DFT results

tetragonal InGaP2 (112) [zincblende (110)] grown on cubic silicon (110), coincidence cell 2; r²SCAN+rVV10; work per unit area to separate the interface into two free surfaces: 2.67 J/m^2; shortest film–substrate distance: 2.26 Å; interfacial dipole energy: -0.269 eV
Imma BaAg2(011) on P21/m MoTe2(001); r²SCAN+rVV10; work per unit area to separate the interface into two free surfaces: 0.921 J/m^2; shortest film–substrate distance: 3.22 Å; work function of the film minus that of the substrate: -2.42 eV
Al-terminated 211 MAX-type vanadium aluminum carbide (0001) covered by silver (001); r²SCAN+rVV10; reversible work per unit area to separate the interface into two free surfaces: 2.51 J/m^2; interfacial work of adhesion (bounded above by 2γ of the metal): 2.51 J/m^2; angle of contact: 20.3 degrees; equilibrium interfacial distance d_0: 2.17 Å
C2/m AlNbO4(20-1) on Fm-3m Na2O(110); r²SCAN+rVV10; work per unit area to separate the interface into two free surfaces: 1.55 J/m^2; shortest film–substrate distance: 1.81 Å; interfacial dipole energy: -0.773 eV
Pna21 BiInO3(010) on R-3 Ba2BiSbO6(11-20); r²SCAN+rVV10; work per unit area to separate the interface into two free surfaces: 1.86 J/m^2; shortest film–substrate distance: 2.00 Å; interfacial dipole energy: 0.271 eV
cubic scandium trialuminide (110) grown on hexagonal ruthenium (10-10), coincidence cell 4; r²SCAN+rVV10; work per unit area to separate the interface into two free surfaces: 3.94 J/m^2; shortest film–substrate distance: 2.42 Å; work function of the film minus that of the substrate: -1.27 eV
baryte-type barium sulfate (100) covered by ruthenium (0001); r²SCAN+rVV10 (remark: this method failed a lab check: a work of adhesion's change between two substrates); reversible work per unit area to separate the interface into two free surfaces: 0.720 J/m^2; interfacial work of adhesion (bounded above by 2γ of the metal): 0.723 J/m^2; angle of contact: 141 degrees
WC-type molybdenum phosphide (0001) grown on cubic LaPt2 (111); r²SCAN+rVV10; work per unit area to separate the interface into two free surfaces: 3.54 J/m^2; shortest film–substrate distance: 2.43 Å; work function of the film minus that of the substrate: 2.04 eV